Simulation summary

r2SCAN gives EuY3S6 (space group P21/m) a volume per atom of 23.8 A^3/atom. r2SCAN predicts that Y5Pd6 (space group Cmmm) has a formation energy from the elements of -0.88 eV/atom. r2SCAN predicts that PdTiGe (space group P6$_3$mc) has a density of states at the Fermi energy of 0.22 per eV per atom. r2SCAN predicts that Zn$_5$Ba$_3$ (space group P6$_3$/mmc) has an electron occupation of the 5p subshell per barium atom of 6.0, an occupied Ba 5p band center relative to the Fermi level of -14.28 eV, an electron occupation of the 3d subshell per zinc atom of 10 and an occupied Zn 3d band center relative to the Fermi level of -7.21 eV.